Computed values

| Crystal | System | Functional | Remark | Log10 of the equilibrium constant at 25 °C | Standard Gibbs energy of reaction at 25 °C [kJ/mol] |
|---|---|---|---|---|---|
| reaction of [Sn(OH)₆]²⁻ with H₄SiO₄ in water to give [Sn(H₃SiO₄)(OH)₅]²⁻ and H₂O | ligand, in any protonation state: silicate | ωB97M-V/SMD//B3LYP-D4 with 12 explicit outer waters | not checked against measurements, and ωB97M-V/SMD's mean absolute error on binding constants is 1.8 log units | 4.7 | -26.7 |